Simulation summary

Within DFT-LDA, the (112̄0) facet of MoNaO₂ (space group R3̄m, No. 166) (5.6-Å-thick slab) is found to have an electron affinity of 2.4 eV.

BiSb3Se4Te2 (space group Pm) was studied in r²SCAN+D3(BJ), where its enthalpy of formation equals -0.2 eV per atom.

The (101̄0) facet of FeBC (space group P6₃mc, No. 186) (9.4-Å-thick slab) was studied in GGA-PBEsol (remark: doubtful: the cells may differ in a second way, such as a distortion that only some of them made, so their differences needn't come from the stated change), where its average DOS within approximately ±0.2 eV of the Fermi level equals 0.520 states/eV per atom, its spin polarisation near the Fermi level equals -46.18 % and its largest on-site spin moment equals 2.575 Bohr magnetons.

A thin (100)-oriented layer of ordered NiGe₀.₅Si₀.₅ (thickness t ≈ 9 Å) was studied in DFT-LDA, where its unit cell dimension a equals 4.475 Å, its unit-cell edge length b equals 4.561 Å, its avg. NN distance r_NN equals 2.305 Å and its vertical height h between the lowest and highest atoms equals 7.991 Å.

Within PBE0@PBE, an antimony dopant on a lead site in PbF₂ (space group Fm3̄m, No. 225) (sublattice concentration 1/8) (remark: doubtful) is found to have a calculated width of the largest electronic gap close to E_F of 2.707 eV. In the lab, undoped PbF2 (cubic, Fm-3m) shows a band gap of 5.0 eV.

Within PET-OMat-S (machine-learned potential), a neutral Ge-on-Si antisite (site 9 of 10) in Ge2Si5 (space group P1) (28-atom cell, Si-rich) is found to have a defect formation enthalpy ΔH_f of 0.0 eV.

ordered Ta₀.₇₅Nb₀.₂₅C (space group Pm3̄m, No. 221) was studied in r²SCAN, where its K_0 equals 333 GPa.

Within PET-MAD-S 1.6 (machine-learned potential), a sheet of HfNbS4 (remark: doubtful: the cell and its end members may not have kept one structure) is found to have a mixing energy relative to isostructural HfS₂ and NbS₂ sheets of 16.43 meV per atom.

Within HSEsol, Cd₂SbPS₆ (space group Cm, No. 8) is found to have a calculated band gap of 2.2 eV.

A neutral selenium-site vacancy (3-fold site) in a sheet of Sb₂Se₂Te (supercell of 35 atoms at an in-plane biaxial strain of -1.5%) was studied in GGA-PBE (remark: doubtful), where its E_vac − E_VBM equals 5.0 eV.

Within GGA-PBE, Se substituting for Cl in Na2HCl (space group C2/m) (under +0.5% of biaxial strain in the (10-10) plane ({211} on the underlying cubic axes), 1 in 9) is found to have a unit cell dimension a of 6.607 Å, a unit-cell edge length b of 3.794 Å, a c of 6.564 Å, an average distance from the dopant site to its 6 nearest neighbors of 2.900 Å and a relative change in volume per atom of 1.491 %.

The (010) facet of Ga₂InP₂As (space group Cm, No. 8) (6.0-Å-thick slab) was studied in vdW-DF, where its electron affinity equals 4.6 eV.

Within GGA-PBE, CoTi (space group P4/mmm, No. 123) (remark: doubtful: the cell and its end members may not have kept one structure) is found to have an alloy formation energy referenced to the Fm3̄m phases of titanium and cobalt of -427.6 meV per atom.

Within GGA-PBEsol, the (112̄0) facet of wurtzite BN (12.8-Å-thick slab) (remark: doubtful: it includes the strain energy of another functional's geometry) is found to have an E_surf of 2.5 J/m^2.

Within rev-vdW-DF2, a sheet of Sn2Pt2S4TeSe3 (remark: doubtful: it includes the strain energy of another functional's geometry) is found to have an enthalpy of formation of -0.3 eV per atom.

Within r²SCAN, a two-dimensional structure of ordered GaTe₀.₅Se₀.₅ is found to have a mean in-plane stiffness (2D Young's modulus) of 68.51 N/m.

Within GGA-PBE, Nb4C3 (space group R3m) is found to have a calculated band gap of 0.0 eV.

A two-dimensional structure of ordered Hf₀.₅Zr₀.₅Se₂ (space group P2₁/m, No. 11) (1L) was studied in HSE03, where its E_vac − E_VBM equals 5.9 eV.

SbTaO4 (space group Pnna) was studied in r²SCAN, where its calculated band gap equals 3.4 eV. Experiment gives SbTaO4 (phase not stated) a band gap of 3.7 eV (powder).

The (0001) facet of D019 Co₃W (8.2-Å-thick slab) was studied in EAM (force field), where its E_surf equals 1.8 J/m^2.

A neutral Ta-on-Si antisite in TaSiC2 (space group P63mc) (32-atom cell) was studied in GGA-PBE, where its average DOS within approximately ±0.4 eV of the Fermi level equals 0.336 states/eV per atom.

Within SevenNet-l3i5 (machine-learned potential), the (001) facet of PtCoFe₂ (space group Cmcm, No. 63) (4.1-Å-thick slab) is found to have an E_surf of 1.4 J/m^2.

The (001) facet of Ni (8.8-Å-thick slab) was studied in GGA-PBE, where its average DOS within approximately ±0.2 eV of the Fermi level equals 1.722 states/eV per atom, its spin polarisation near the Fermi level equals -79.86 % and its largest on-site spin moment equals 0.737 Bohr magnetons.

The (112̄0) facet of ordered Cd₀.₅Zn₀.₅O (space group P3m1, No. 156) (3.4-Å-thick slab) was studied in GGA-PBE, where its E_vac − E_VBM equals 5.8 eV.